formula	symmetry	method	result
NaAmTiO$_{4}$	#11	r2SCAN	Am 6d contribution to N(E$_{F}$) in states per eV per Am atom 0.027; Am 5f contribution to N(E$_{F}$) in states per eV per Am atom 0.82; Ti 3d contribution to N(E$_{F}$) in states per eV per Ti atom 0.008; O 2p contribution to N(E$_{F}$) in states per eV per O atom 0.030
LaRuIrGe$_{2}$	#119	r2SCAN	La 5d contribution to N(E$_{F}$) in states per eV per La atom 0.71; La 4f contribution to N(E$_{F}$) in states per eV per La atom 0.084; Ru 4d contribution to N(E$_{F}$) in states per eV per Ru atom 0.53; Ir 5d contribution to N(E$_{F}$) in states per eV per Ir atom 0.30; Ge 4s contribution to N(E$_{F}$) in states per eV per Ge atom 0.029; Ge 4p contribution to N(E$_{F}$) in states per eV per Ge atom 0.21
LaZr2Pd9	P4/mmm	r2SCAN	La 5d contribution to N(E$_{F}$) in states per eV per La atom 0.13; La 4f contribution to N(E$_{F}$) in states per eV per La atom 0.024; Zr 4d contribution to N(E$_{F}$) in states per eV per Zr atom 0.20; Pd 4d contribution to N(E$_{F}$) in states per eV per Pd atom 0.021
Co$_{2}$NiPt$_{3}$	#65	r2SCAN	Co 3d contribution to N(E$_{F}$) in states per eV per Co atom 0.94; Ni 3d contribution to N(E$_{F}$) in states per eV per Ni atom 0.98; Pt 5d contribution to N(E$_{F}$) in states per eV per Pt atom 0.36
YbMgTl2	Fm-3m	r2SCAN	Yb 5d contribution to N(E$_{F}$) in states per eV per Yb atom 0.16; Yb 4f contribution to N(E$_{F}$) in states per eV per Yb atom 0.41; Tl 6s contribution to N(E$_{F}$) in states per eV per Tl atom 0.064; Tl 6p contribution to N(E$_{F}$) in states per eV per Tl atom 0.18
SmRhSi3	I4mm	r2SCAN	Sm 5d contribution to N(E$_{F}$) in states per eV per Sm atom 0.32; Rh 4d contribution to N(E$_{F}$) in states per eV per Rh atom 0.28; Si 3p contribution to N(E$_{F}$) in states per eV per Si atom 0.22
MgZn$_{2}$Ga$_{7}$	#65	r2SCAN	Zn 3d contribution to N(E$_{F}$) in states per eV per Zn atom 0.013; Ga 4s contribution to N(E$_{F}$) in states per eV per Ga atom 0.091; Ga 4p contribution to N(E$_{F}$) in states per eV per Ga atom 0.31
Rh$_{4}$PtZn$_{2}$Sn	#123	r2SCAN	Rh 4d contribution to N(E$_{F}$) in states per eV per Rh atom 0.67; Pt 5d contribution to N(E$_{F}$) in states per eV per Pt atom 0.69; Zn 3d contribution to N(E$_{F}$) in states per eV per Zn atom 0.009; Sn 5s contribution to N(E$_{F}$) in states per eV per Sn atom 0.035; Sn 5p contribution to N(E$_{F}$) in states per eV per Sn atom 0.090
BaMgGa4	P6/mmm	r2SCAN	Ba 5d contribution to N(E$_{F}$) in states per eV per Ba atom 0.77; Ga 4s contribution to N(E$_{F}$) in states per eV per Ga atom 0.096; Ga 4p contribution to N(E$_{F}$) in states per eV per Ga atom 0.43
Rb$_{3}$Tl$_{3}$As$_{2}$	#63	r2SCAN+rVV10	Tl 6s contribution to N(E$_{F}$) in states per eV per Tl atom 0.063; Tl 6p contribution to N(E$_{F}$) in states per eV per Tl atom 0.22; As 4s contribution to N(E$_{F}$) in states per eV per As atom 0.006; As 4p contribution to N(E$_{F}$) in states per eV per As atom 0.48
Sc$_{2}$MnAl$_{3}$	#194	r2SCAN	Sc 3d contribution to N(E$_{F}$) in states per eV per Sc atom 0.81; Mn 3d contribution to N(E$_{F}$) in states per eV per Mn atom 0.72; Al 3p contribution to N(E$_{F}$) in states per eV per Al atom 0.18
NaSrCd$_{2}$F$_{8}$	#47	r2SCAN	Sr 4d contribution to N(E$_{F}$) in states per eV per Sr atom 0.012; Cd 4d contribution to N(E$_{F}$) in states per eV per Cd atom 0.32; F 2p contribution to N(E$_{F}$) in states per eV per F atom 0.78
Zr3Pd2ZnAl3	P-62m	r2SCAN	Zr 4d contribution to N(E$_{F}$) in states per eV per Zr atom 1.13; Pd 4d contribution to N(E$_{F}$) in states per eV per Pd atom 0.29; Zn 3d contribution to N(E$_{F}$) in states per eV per Zn atom 0.021; Al 3p contribution to N(E$_{F}$) in states per eV per Al atom 0.22
SrLaCo$_{2}$Si$_{2}$	#99	r2SCAN	Sr 4d contribution to N(E$_{F}$) in states per eV per Sr atom 0.71; La 5d contribution to N(E$_{F}$) in states per eV per La atom 1.16; La 4f contribution to N(E$_{F}$) in states per eV per La atom 0.067; Co 3d contribution to N(E$_{F}$) in states per eV per Co atom 0.53; Si 3p contribution to N(E$_{F}$) in states per eV per Si atom 0.23
Ba$_{8}$Mg$_{2}$Au	#12	r2SCAN	Ba 5d contribution to N(E$_{F}$) in states per eV per Ba atom 0.85; Au 5d contribution to N(E$_{F}$) in states per eV per Au atom 0.043
Cu$_{3}$Zn	#221	r2SCAN	Cu 3d contribution to N(E$_{F}$) in states per eV per Cu atom 0.094; Zn 3d contribution to N(E$_{F}$) in states per eV per Zn atom 0.006
Y3Fe2Sn4	P-1	r2SCAN	Y 4d contribution to N(E$_{F}$) in states per eV per Y atom 0.52; Fe 3d contribution to N(E$_{F}$) in states per eV per Fe atom 0.55; Sn 5s contribution to N(E$_{F}$) in states per eV per Sn atom 0.010; Sn 5p contribution to N(E$_{F}$) in states per eV per Sn atom 0.14
La$_{6}$PdCu	#139	r2SCAN	La 5d contribution to N(E$_{F}$) in states per eV per La atom 0.99; La 4f contribution to N(E$_{F}$) in states per eV per La atom 0.11; Pd 4d contribution to N(E$_{F}$) in states per eV per Pd atom 0.24; Cu 3d contribution to N(E$_{F}$) in states per eV per Cu atom 0.12
AgAuF$_{2}$	#166	r2SCAN	Ag 4d contribution to N(E$_{F}$) in states per eV per Ag atom 0.048; Au 5d contribution to N(E$_{F}$) in states per eV per Au atom 0.34; F 2p contribution to N(E$_{F}$) in states per eV per F atom 0.055
YHfPt4Ga2	P-6m2	r2SCAN	Y 4d contribution to N(E$_{F}$) in states per eV per Y atom 0.45; Hf 5d contribution to N(E$_{F}$) in states per eV per Hf atom 0.64; Pt 5d contribution to N(E$_{F}$) in states per eV per Pt atom 0.16; Ga 4s contribution to N(E$_{F}$) in states per eV per Ga atom 0.032; Ga 4p contribution to N(E$_{F}$) in states per eV per Ga atom 0.56
Sc$_{2}$Pd$_{2}$Al$_{3}$	#12	r2SCAN	Sc 3d contribution to N(E$_{F}$) in states per eV per Sc atom 1.04; Pd 4d contribution to N(E$_{F}$) in states per eV per Pd atom 0.18; Al 3p contribution to N(E$_{F}$) in states per eV per Al atom 0.41
γ-Au$_{5}$Zn$_{8}$	#217	r2SCAN	Au 5d contribution to N(E$_{F}$) in states per eV per Au atom 0.029; Zn 3d contribution to N(E$_{F}$) in states per eV per Zn atom 0.002
Hf$_{5}$Ru$_{4}$Au	#123	r2SCAN	Hf 5d contribution to N(E$_{F}$) in states per eV per Hf atom 0.37; Ru 4d contribution to N(E$_{F}$) in states per eV per Ru atom 0.15; Au 5d contribution to N(E$_{F}$) in states per eV per Au atom 0.11
Sr$_{2}$Ag$_{7}$Al$_{3}$	#10	r2SCAN	Sr 4d contribution to N(E$_{F}$) in states per eV per Sr atom 0.61; Ag 4d contribution to N(E$_{F}$) in states per eV per Ag atom 0.055; Al 3p contribution to N(E$_{F}$) in states per eV per Al atom 0.59
LaGaAl$_{2}$	#40	r2SCAN	La 5d contribution to N(E$_{F}$) in states per eV per La atom 0.48; La 4f contribution to N(E$_{F}$) in states per eV per La atom 0.070; Ga 4s contribution to N(E$_{F}$) in states per eV per Ga atom 0.020; Ga 4p contribution to N(E$_{F}$) in states per eV per Ga atom 0.21; Al 3p contribution to N(E$_{F}$) in states per eV per Al atom 0.22
Hf$_{8}$Pd$_{3}$In	#123	r2SCAN	Hf 5d contribution to N(E$_{F}$) in states per eV per Hf atom 0.67; Pd 4d contribution to N(E$_{F}$) in states per eV per Pd atom 0.23; In 5s contribution to N(E$_{F}$) in states per eV per In atom 0.025; In 5p contribution to N(E$_{F}$) in states per eV per In atom 0.42
Cu$_{2}$PtS$_{4}$	#74	r2SCAN	Cu 3d contribution to N(E$_{F}$) in states per eV per Cu atom 0.43; Pt 5d contribution to N(E$_{F}$) in states per eV per Pt atom 0.092; S 3p contribution to N(E$_{F}$) in states per eV per S atom 0.42
KAgCmTe$_{3}$	#63	r2SCAN+rVV10	Ag 4d contribution to N(E$_{F}$) in states per eV per Ag atom 0.26; Cm 6d PDOS at E$_{F}$ (states/eV/Cm atom) 0.16; Cm 5f PDOS at E$_{F}$ (states/eV/Cm atom) 0.15; Te 5s contribution to N(E$_{F}$) in states per eV per Te atom 0.006; Te 5p contribution to N(E$_{F}$) in states per eV per Te atom 0.92
Sc$_{3}$Cu$_{2}$Ga$_{9}$	#71	r2SCAN	Sc 3d contribution to N(E$_{F}$) in states per eV per Sc atom 0.91; Cu 3d contribution to N(E$_{F}$) in states per eV per Cu atom 0.12; Ga 4s contribution to N(E$_{F}$) in states per eV per Ga atom 0.061; Ga 4p contribution to N(E$_{F}$) in states per eV per Ga atom 0.17
Ni$_{2}$Pt$_{8}$Ge	#12	r2SCAN	Ni 3d contribution to N(E$_{F}$) in states per eV per Ni atom 0.75; Pt 5d contribution to N(E$_{F}$) in states per eV per Pt atom 0.72; Ge 4s contribution to N(E$_{F}$) in states per eV per Ge atom 0.072; Ge 4p contribution to N(E$_{F}$) in states per eV per Ge atom 0.22
FeCo$_{7}$Ni$_{2}$	#2	r2SCAN	Fe 3d contribution to N(E$_{F}$) in states per eV per Fe atom 0.44; Co 3d contribution to N(E$_{F}$) in states per eV per Co atom 0.82; Ni 3d contribution to N(E$_{F}$) in states per eV per Ni atom 0.75
Th$_{6}$CoTl$_{2}$	#189	r2SCAN	Th 6d contribution to N(E$_{F}$) in states per eV per Th atom 0.84; Th 5f contribution to N(E$_{F}$) in states per eV per Th atom 0.34; Co 3d contribution to N(E$_{F}$) in states per eV per Co atom 0.54; Tl 6s contribution to N(E$_{F}$) in states per eV per Tl atom 0.035; Tl 6p contribution to N(E$_{F}$) in states per eV per Tl atom 0.42